crystal & space group & theory & net spin moment [μ_B/atom] \\
\hline
CoNi2Cu & C2/m & LDA & 0.67 \\